Calculated properties

Task: estimate the r2SCAN meta-GGA result for the (11-20) surface of trigonal U2PN2 [P-3m1] (7.5 Å film) (remark: doubtful).
Answer: work function 2.97 eV

Q: What does SevenNet-0 (machine-learned potential) give for a neutral Na vacancy (site 1 of 2) in monoclinic AuNa3K2O4 [C2/m] (30-atom cell, from the pure elements)?
A: The defect formation energy is 2.39 eV.

Q: What does r2SCAN+SOC give for tetragonal Zn4ScLa3 [P4/mmm]?
A: The density of states within about 0.4 eV of the Fermi level is 0.934 states/eV per atom.

Q: What does r2SCAN meta-GGA give for the (001) surface of tetragonal Zr5Se4 [I4/m] (3.6 Å film)?
A: The ionization potential is 3.60 eV.

Q: What does r2SCAN meta-GGA give for a thin film exposing the (110) face of In5AgMg4 (about 9 Å thick) (remark: doubtful)?
A: The density of states within about 0.2 eV of the Fermi level is 0.454 states/eV per atom.

Task: estimate the r2SCAN meta-GGA result for P at the Te position in orthorhombic VCu3Se2Te2 [Cmm2] (1 in 8).
Answer: lattice constant a 7.972 Å, lattice constant b 8.194 Å, lattice constant c 5.714 Å, mean distance from the doped site to its 4 nearest neighbours 2.257 Å and change in volume per atom -1.633 %

Q: What does r2SCAN+SOC give for tetragonal AlPtO4 [I41md] (remark: doubtful: the average over energy may be far from the value at the Fermi level itself, and can even change the other way)?
A: The density of states within about 0.4 eV of the Fermi level is 0.416 states/eV per atom.

Task: estimate the r2SCAN+rVV10 result for rhombohedral Ta3SrBa3NaO12 [R-3m].
Answer: volume 13.9 Å³ per atom

Task: estimate the HSE03 result for N at the O position (site 3 of 3) in tetragonal Ti2LaKO6 [P4/mmm] (1 in 24).
Answer: computed widest gap near the Fermi level 1.436 eV, computed gap between filled and empty levels 0.801 eV, net spin moment of the cell 1 μB and largest spin moment on one atom 0.570 μB

Q: What does HSE06+D3 give for a two-dimensional (2D) nanosheet of orthorhombic YFBr2 [Immm] (2 layers)?
A: The mean distance to the nearest neighbour is 2.482 Å, the height between the outermost atoms is 10.56 Å and the mean spacing of the layers is 6.722 Å.

Task: estimate the HSE06 hybrid DFT result for In at the Sc position (6-fold site) in rhombohedral Sc8C3NS3 [R-3m] (1 in 16).
Answer: density of states within about 0.4 eV of the Fermi level 0.217 states/eV per atom

Task: estimate the PET-MAD-S 1.6 (machine-learned potential) result for tetragonal Zn8In3MgCa2 [P-4m2] (remark: doubtful: the cell and its end members may not have kept one structure).
Answer: energy of mixing from CaMg2Zn4 and CaIn2Zn4 in the I4/mmm structure -26.78 meV/atom

Task: estimate the GAM result for Sb substituting for Te (site 1 of 2) in Mg3Zn3Se4Te2 [P3m1] (1 in 6) (remark: doubtful: the moment doesn't fit the electron count, so bands are partly filled on this k-mesh).
Answer: net spin moment of the cell 0.555 μB and largest spin moment on one atom 0.101 μB

Task: estimate the SOGGA result for a (11-20) film of Pt2Zn4AlSi (about 10 Å thick (on the ordered crystal's own axes), with Pd for the outermost Pt).
Answer: computed band gap 0.00 eV

Q: What does PET-OMat-S (machine-learned potential) give for the (010) surface of monoclinic Al5Cu2AgCo2 [Cm] (4.0 Å film)?
A: The surface energy is 1.34 J/m².

Task: estimate the WC result for the (11-20) surface of Ta4SnC2P [P-6m2] (8.1 Å film).
Answer: work function 4.02 eV

Task: estimate the HSE06 hybrid DFT result for Au2Ag4In3Sn [Amm2] (remark: doubtful: it includes the strain energy of another functional's geometry).
Answer: energy of mixing from AuAg2In2 and AuAg2Sn2 in the I4mm structure 3.802 meV/atom

Task: estimate the HSE06 hybrid DFT result for a (10-10) film of ScPd2Sn (about 12 Å thick (on the ordered crystal's own axes), with Ag for the outermost Pd).
Answer: computed band gap 0.00 eV

Q: What does GLLB-SC give for a two-dimensional (2D) nanosheet of trigonal Sn2ZrS6 [P-31m] (2 layers) (remark: doubtful)?
A: The hole mass (harmonic mean over directions) is 0.633 m_e.

Task: estimate the DFT-LDA result for a neutral Al vacancy in tetragonal Al2S3 [I41md] (40-atom cell) (remark: doubtful).
Answer: computed widest gap near the Fermi level 1.603 eV
Measurements on undoped Al2S3 (wurtzite) find a band gap of 4.1 eV (298 K).

Task: estimate the DFT-LDA result for a (10-10) film of MgYTl (about 13 Å thick).
Answer: work function 3.61 eV

Q: What does r2SCAN+D4 give for the (101) surface of scheelite-type BiLiF4 (14.3 Å film)?
A: The ionization potential is 7.04 eV.

Q: What does DFT-LDA give for scrutinyite (PbO2)?
A: The computed gap between filled and empty levels is 0.000 eV.

Q: What does SCAN give for orthorhombic Mg2Cu4SiGeS8 [Amm2]?
A: The computed band gap is 1.36 eV.